DFT results

Compound; Symmetry; Method; Effective hole mass parallel to the ab plane [m_e]
CaCrTiP3O12; R3c; r2SCAN+U; 48